{"compound": "FeB-type zirconium monogermanide", "system": "-1.5% biaxial strain in the (001) plane", "method": "DFT-r2SCAN", "distance from germanium to the furthest atom in its first coordination sphere [Å]": 3.029, "strain perpendicular to the (001) plane [%]": 0.854}
{"compound": "Ge2 Nb2 Si1 Ti3 Zr1", "space_group": "Amm2, no. 38", "system": "-1.2% biaxial strain in the (010) plane", "method": "DFT-r2SCAN", "distance from germanium to the furthest atom in its first coordination sphere [Å]": 2.810, "strain perpendicular to the (010) plane [%]": 0.842}